formula	space group	case	theory	remark	result
orthorhombic Co₄RuSi₅	Cmmm	-	MVS	-	density of electronic states g(E) within roughly 0.2 eV on either side of the Fermi level 0.431 states/eV per atom; spin polarization near the Fermi level -25.04 %; largest local spin magnetic moment μ_spin 0.874 μ_B
tetragonal HfSi₄TiZr₄	P4/m	-1% (001) biaxial strain	rev-vdW-DF2	-	density of electronic states g(E) within roughly 0.2 eV on either side of the Fermi level 0.897 states/eV per atom
orthorhombic Cu₃O₅Sr₂	Cmmm	-	PBEsol	-	density of electronic states g(E) within roughly 0.2 eV on either side of the Fermi level 0.318 states/eV per atom
trigonal BaPd₂Sb₂Zr	P3̄m1	-3% (0001) biaxial strain	SCAN	-	density of electronic states g(E) within roughly 0.2 eV on either side of the Fermi level 0.468 states/eV per atom
trigonal CoNi₂Si₃Ta₃	P3m1	-	HSE06	doubtful: the average over energy may be far from the value at the Fermi level itself, and can even change the other way	density of electronic states g(E) within roughly 0.2 eV on either side of the Fermi level 0.244 states/eV per atom
BaAg2	P6/mmm	-	r2SCAN	-	density of electronic states g(E) within roughly 0.2 eV on either side of the Fermi level 0.380 states/eV per atom; average v_F 6.132 10⁵ m/s; polycrystalline shear modulus in the Voigt-Reuss-Hill approximation 15.87 GPa; isotropic Young's modulus in the Voigt–Reuss–Hill (VRH) scheme 41.65 GPa; c11 69.35 GPa; c12 39.29 GPa
CuIn2Bi	R3m	-	r2SCAN	-	density of electronic states g(E) within roughly 0.2 eV on either side of the Fermi level 0.419 states/eV per atom; average v_F 9.321 10⁵ m/s
TlKIn2O2	Cm	-	PBEsol	-	density of electronic states g(E) within roughly 0.2 eV on either side of the Fermi level 0.133 states/eV per atom
MgPtSn	F-43m	-	PBEsol	-	density of electronic states g(E) within roughly 0.2 eV on either side of the Fermi level 0.428 states/eV per atom; average v_F 9.594 10⁵ m/s; polycrystalline shear modulus in the Voigt-Reuss-Hill approximation 34.33 GPa; isotropic Young's modulus in the Voigt–Reuss–Hill (VRH) scheme 92.49 GPa; c11 144.6 GPa; c12 79.02 GPa
rhombohedral AuCu₂GaLu₄	R3̄m	with the lattice vectors of Sc₄AuCu₂Ga	LDA	-	density of electronic states g(E) within roughly 0.2 eV on either side of the Fermi level 0.611 states/eV per atom
rhombohedral Ga₂NP	R3m	under 8 GPa	r2SCAN	-	density of electronic states g(E) within roughly 0.2 eV on either side of the Fermi level 0.056 states/eV per atom
orthorhombic C₃OTi₄	Cmmm	-	MGGAC	-	density of electronic states g(E) within roughly 0.2 eV on either side of the Fermi level 0.299 states/eV per atom